Computed values

At the r2SCAN+rVV10 level, Ba2Bi2Se5 in Ima2, No. 46 shows a Ba-site Vzz of -5.04 ×10²¹ V/m², an EFG asymmetry parameter η at the Ba site of 0.57, an absolute value of the nuclear quadrupole coupling constant of barium of 28.8 MHz and a Ba NQR frequency ν_NQR (highest line) of 15.1 MHz.
At the r2SCAN meta-GGA level, Ra2Ru7O18 in P-1, No. 2 shows a Ra-site Vzz of 9.46 ×10²¹ V/m² and an EFG asymmetry parameter η at the Ra site of 0.93.
At the r2SCAN meta-GGA level, Ti5Ga2Ge in I4/mcm, No. 140 shows a Ga-site Vzz of -4.02 ×10²¹ V/m², an EFG asymmetry parameter η at the Ga site of 0.42, an absolute value of the nuclear quadrupole coupling constant of gallium of 16.6 MHz, a Ga NQR frequency ν_NQR (highest line) of 8.55 MHz, a Ge-site Vzz of 1.75 ×10²¹ V/m² and an EFG asymmetry parameter η at the Ge site of 0.00.
According to r2SCAN+rVV10, C12H12CdO6 in C2221 has a Cd-site Vzz of 6.64 ×10²¹ V/m² and an EFG asymmetry parameter η at the Cd site of 0.36.
At the r2SCAN meta-GGA level, Au2InGaO6 in C2/c, No. 15 shows an In-site Vzz of 18.0 ×10²¹ V/m², an EFG asymmetry parameter η at the In site of 0.42, an absolute value of the nuclear quadrupole coupling constant of indium of 336 MHz, an In NQR frequency ν_NQR (highest line) of 55.3 MHz, a Ga-site Vzz of 9.05 ×10²¹ V/m² and an EFG asymmetry parameter η at the Ga site of 0.04.
At the r2SCAN meta-GGA level, La3Ni2In7 in Cmmm shows a Ni-site Vzz of -2.04 ×10²¹ V/m², an EFG asymmetry parameter η at the Ni site of 0.07, an absolute value of the nuclear quadrupole coupling constant of nickel of 8.00 MHz and a Ni NQR frequency ν_NQR (highest line) of 4.00 MHz.
According to r2SCAN meta-GGA, Ca2YCu2 in P4/mbm, No. 127 has a Cu-site Vzz of -2.30 ×10²¹ V/m², an EFG asymmetry parameter η at the Cu site of 0.17, an absolute value of the nuclear quadrupole coupling constant of copper of 12.2 MHz and a Cu NQR frequency ν_NQR (highest line) of 6.15 MHz.
According to r2SCAN meta-GGA, Y2Mo2Si2C in C2/m, No. 12 has a Si-site Vzz of 2.37 ×10²¹ V/m², an EFG asymmetry parameter η at the Si site of 0.47, a C-site Vzz of -3.08 ×10²¹ V/m² and an EFG asymmetry parameter η at the C site of 0.55.